Q: What does PET-MAD, by heating in classical dynamics give for Cs$_3$GeI$_3$Br$_2$ (space group No. 38) (temperature: 400)?
A: The temperature of its mean structure's first change of symmetry in dynamics under a universal potential is 262 K.